Simulation summary

| formula | symmetry | system | method | surface energy γ [J m⁻²] |
|---|---|---|---|---|
| HfZrO4 | Cmmm | (100) surface, 3.5 Å film | DFT-PBE | 1.94 |